DFT results

| Crystal | Case | Method | Remark | Result |
|---|---|---|---|---|
| a-Si2N2O slab carrying 1.7 NH2, 3.4 OH and 3.4 NH per nm² of surface | etch step (*N)(*O)2Si(NH2) + HF(g) + H2O(g) → (*N)(*O)2SiF + H2O(g) + NH3(g) (HF replacing NH2, with H2O as the proton's relay), Si site with initial bond lengths Si-O 1.63, 1.64 Å and Si-N 1.71, 1.72 Å, breaking the 1.71 Å bond, 1.18 nm² cell | r²SCAN+rVV10 | its edge-sharing tetrahedra may be unusually reactive; one patch of a glass that a learned potential made; one site of one small amorphous model; the surface is metastable, as it has a lower form | ΔZPE of reaction (isolated reactants to isolated products) 0.05 eV |
| Ir(111) with 1.0 Br per nm² on its terrace | etch step *IrBr + *Br → IrBr2(g) (the Ir is an adatom, and takes Br from the terrace), 1.02 nm² cell | r²SCAN+rVV10 | the open-shell product is less sure | zero-point correction to the reaction energy to the separated products -0.02 eV |
| Al2SiO5 (amorphous) | reaction Al-O + HF → Al-F + H-O of one molecule with one Al-O bond, at one 1.7 Å bond selected for low transition-state and product energies, attacked Al coordinated by 4 O, leaving O by 2 Al, Al–O–Al angle 126° | r²SCAN+rVV10 | a learned potential made the glass; other bonds change too; the molecule falls apart with no barrier; the attacked bond doesn't fully break | zero-point vibrational energy correction to the reaction energy (isolated molecule and bare glass as reactants) 0.11 eV |
| hydrogenated amorphous silicon carbonitride (SiCN:H) with 39% H (modelled as Si36N22C28H54) | reaction Si-H + H2 → Si-H + H2 of one molecule with one Si-H bond, at one 1.48 Å bond picked for a low transition state, with the attacked Si bonded to 1 H and 3 C, and the leaving H to 1 Si | r²SCAN+rVV10 | the glass is a bond-switching model; an exchange, so it measures only a rearrangement of the glass | vibrational zero-point term in the reaction energy (starting from the free molecule and the gas-free glass, ending with the by-product as free gas) 0.00 eV |
| otherwise H-covered Si(001)-2×1 | reaction Cl* + H* → HCl(g) (recombinative desorption) at facing atoms of two dimer rows (Si-Cl and Si-H), 2.36 nm² cell | r²SCAN+rVV10 | - | zero-point energy correction to the reaction energy to the separated products -0.07 eV |
| clean Rh(111) slab | etch step Cl2(g) → 2 Cl (each on 3 Rh) (Cl2 breaking its Cl-Cl bond), periodic surface cell, 0.99 nm² in area | r²SCAN+rVV10 | r2SCAN+rVV10's magnetism here may be an artefact | reaction ZPE change, ΔZPE_rxn (product minus separated reactants) 0.03 eV |
| amorphous SiO2 with an areal OH density of 4.1 groups/nm² | reaction O-H* + (O)2Hf(NEtMe)2* → (O)3Hf(NEtMe)* + HNEtMe (later ligand exchange; following O-H* + Hf(NEtMe)4 → O-Hf(NEtMe)3* + HNEtMe and then O-H* + O-Hf(NEtMe)3* → (O)2Hf(NEtMe)2* + HNEtMe; the grafted Hf is bonded to two O of the surface), slab model with a 1.45 nm² lateral cell | r²SCAN+rVV10 | may be largely strain; one patch of a glass that a learned potential made | zero-point energy correction to the reaction energy to the separated products 0.03 eV |
| Nb(110) with 0.8 F per nm² on its terrace | etch step *Nb + *F → NbF(g) (the Nb is an adatom, and takes F from the terrace), 1.23 nm² cell | r²SCAN+rVV10 | the open-shell product is less sure | zero-point correction to the reaction energy to the separated products -0.05 eV |
| adsorbate-free amorphous InGaZnO4 | etch step HBr(g) → Br (on 2 Zn) + H (on 1 O) (HBr splitting its H-Br bond, starting over In and O), periodic surface cell, 1.16 nm² in area | r²SCAN+rVV10 | one patch of a glass that a learned potential made | reaction ZPE change, ΔZPE_rxn (product minus separated reactants) 0.18 eV |
| amorphous Si3N4 surface bearing 4.3 fluorine atoms and 4.3 NH groups per square nanometer | etch step (*N)3SiF + HF(g) → (*N)2SiF2 + *NH (HF breaking the Si-N back bond), at the silicon atom that originally has one 1.58 Å Si-F bond and 1.73, 1.77 and 1.80 Å Si-N bonds, losing the 1.80 Å bond, 1.16 nm² per cell | r²SCAN+rVV10 | its edge-sharing tetrahedra may be unusually reactive; one patch of a glass that a learned potential made; one site of one small amorphous model; the surface is metastable, as it has a lower form | ΔE_ZPE for forming the product from the separated reactants 0.14 eV |
| bare amorphous HfO2 | etch step ClF3(g) → ClF (near the surface, with no covalent bond to it) + F (on 1 Hf) + F (on 1 O) (ClF3 breaking its Cl-F bond), 1.19 nm² cell | r²SCAN+rVV10 | one patch of a glass that a learned potential made | reaction ZPE change, ΔZPE_rxn (product minus separated reactants) -0.01 eV |
| a-SiOCN (11 at.% H, Si40O40N18C10H14 supercell) | reaction Si-O + NH3 → Si-NH2 + H-O of one molecule with one Si-O bond, at one 1.68 Å bond picked for a low transition state, with the attacked Si bonded to 2 O, 1 N and 1 C, and the leaving O to 2 Si at an angle of 153° to the bond | r²SCAN+rVV10 | the glass is a bond-switching model | zero-point vibrational energy correction to the reaction energy (isolated molecule and bare glass as reactants) 0.09 eV |
| Si0.5Ge0.5(100)-(2×1), with one H on each dimer atom | etch step (*Si)Si(OH)3 + H2O(g) + H2O(g) → *SiH + H2O(g) + Si(OH)4(g) (H2O breaking the last Si-Si back bond, with a second H2O as the proton's relay; once the site has reacted with 2 H2O), at the Si that starts bonded to O at 1.63, O at 1.64, O at 1.65 and Si at 2.36 Å, whose 2.36 Å bond breaks, 1.22 nm² cell | r²SCAN+rVV10 | may include the relief of strain in an etched pit; one random arrangement of the alloy | ΔZPE of reaction (isolated reactants to isolated products) -0.01 eV |
| H-covered 4H-SiC(0001) with bilayer steps, apart from the reacting sites | reaction SiH2Cl* + H* → SiH2* + HCl(g) (elimination from an adsorbed fragment; the group's Cl leaves with the other site's H, and its Si atom bonds to that site) at two neighbouring atoms of a step's edge (C-SiH2Cl and C-H), slab model with a 2.62 nm² lateral cell | r²SCAN+rVV10 | the reference surface relaxed to a lower form | zero-point energy correction to the reaction energy to the separated products -0.18 eV |
| bare W(110) | reaction MoO2Cl2 → MoOCl2* + O* (dissociative adsorption), 1.13 nm² cell | r²SCAN+rVV10 | - | difference in zero-point energy between the product and the separated reactants (product minus reactants) 0.00 eV |
| GaN(0001), with three Cl for every four top Ga atoms | etch step *GaCl2 + *N + HF(g) + H2O(g) → *GaCl2-F + *N-H + H2O(g) (HF splitting its H-F bond over GaCl2 and N, with H2O as the proton's relay), periodic surface cell, 1.05 nm² in area | r²SCAN+rVV10 | other bonds change too; the polar slab has an unscreened field; the product isn't quite the equation's | ΔZPE of reaction (separated reactants → separated products) 0.13 eV |